Simulation summary

formula & system & theory & elevation of I relative to its starting height at an elapsed time of 23.68 fs [Å] & elevation of I relative to its starting height at an elapsed time of 51.5 fs [Å] & elevation of I relative to its starting height at an elapsed time of 87.27 fs [Å] & elevation of I relative to its starting height at an elapsed time of 131 fs [Å] & elevation of I relative to its starting height at an elapsed time of 178.69 fs [Å] \\
\hline
I-modified H-Si(111) (originally one H on each top Si, 7.8 I/nm² in place of H) & recoil ejection of I from the surface, PKA: outermost I with 1 I–Si bond to the surface, E$_{PKA}$ = 3.238 eV, direction: outward normal, cell: 1.15 nm², temperature: 0 K, one trajectory & r2SCAN molecular dynamics & 0.50 & 1.01 & 1.53 & 2.04 & 2.51 \\